Computed values

Within TASK, O-deficient site (V_O) with added H close to the a-HfO2/a-SiO2 interface (1.2 Å from interface 1 on the amorphous HfO2 side) (remark: one site in one model; a metastable level in HSE06; the glass itself may hold the carrier; includes a wider rearrangement of the stack; its rebonding leaves an atom further out short of a bond; its depth differs with its charge; the same calculation in HSE06 missed its lab check) is found to have a transition level above valence band of amorphous HfO2 (0/-1) of 4.42 eV.
Within HISS, an O vacancy near the interface of amorphous HfO2 on amorphous Al2O3 (5.1 Å into the amorphous Al2O3 from interface 2, at a site bonded to 3 Al) (remark: one site in one model; a metastable level in HSE06; not converged with the cell's size; a lower structure may be missing; the same calculation in HSE06 missed its lab check) is found to have a transition level above valence band of amorphous HfO2 (+2/+1) of 4.21 eV.
hydrogen interstitial close to the amorphous HfO2/amorphous In2O3 interface (on the a-HfO2 side, 0.5 Å from interface 2, bonds: 1 O at charge +1, 2 In at charge -1) was studied in hybrid DFT (HSE06) (remark: one site in one model; one charge is only metastable; its depth differs with its charge; this method missed its lab check), where its transition level above valence band of amorphous HfO2 (+1/-1) equals 3.44 eV and its transition level below conduction band of amorphous HfO2 (+1/-1) equals 2.11 eV.